| formula | space group | case | method | remark | result |
|---|---|---|---|---|---|
| GeSb2Se4 | R3m, rhombohedral | - | LDA | doubtful: the gap is so narrow that the bands may be inverted | electron effective mass m* 0.14 m0 |
| ordered Pb3Sn0.5Ge0.5I8 | - | nanosheet | MACE-MPA-0 (machine-learned potential) | - | ΔE_mix vs. isostructural 2D Pb3SnI8 and 2D Pb3GeI8 -0.193 meV/atom |
| L12 cerium trialuminide | - | - | GGA-PBEsol | doubtful | density of electronic states g(E) within roughly 0.2 eV on either side of the Fermi level 1.640 states/eV per atom; average electron speed at the Fermi level 1.894 10⁵ m/s |
| BiSbSnTe4 | R3m, rhombohedral | neutral antimony-on-tin antisite, 28-atom cell, from the pure elements | optB88-vdW | doubtful: it includes the strain energy of another functional's geometry | formation energy 0.95 eV |
| TaNbSe8 | P422 | - | GGA-PBE | - | density of electronic states g(E) within roughly 0.4 eV on either side of the Fermi level 0.257 states/eV per atom |
| O2PbSn | Imma, orthorhombic | nanosheet, 2 layers | SCAN | - | ionisation energy 4.45 eV |
| manganese bismuth | P63/mmc, hexagonal | substitutional antimony impurity at the bismuth site, 25% Sb | LDA | - | cell spin magnetic moment 11.04 μ_B; maximum spin magnetic moment on a single atom 2.861 μ_B |
| C2CrTi | R-3m, rhombohedral | (11-20) surface, 5.9 Å film | GGA-PBE | doubtful: it includes the strain energy of another functional's geometry | specific surface energy 2.84 J/m^2 |
| Ga9Ta2Zr | C2/m, monoclinic | (100) surface, 6.9 Å film | GGA-PBEsol | - | work function 4.35 eV |
| FeMnNi6 | P4/mmm, tetragonal | - | LDA | - | magnetic moment 1.23 μ_B/atom |
| Al6CuPt2 | P-3m1, trigonal | - | GGA-PBE | without LO-TO splitting | maximum zone-center phonon frequency (no LO-TO splitting) 290 cm⁻¹ |
| ordered Sn0.5Ge0.5Se2 | P2/m, monoclinic | nanosheet, 1 layer | LDA | - | EA 5.72 eV |